| Formula | Symmetry | Functional | ΔE_mix vs. Pm-3m Ni3Ge and Pm-3m Ni3Pb [meV/atom] |
|---|---|---|---|
| Ni9PbGe2 | P-3m1, trigonal | r²SCAN | 35.34 |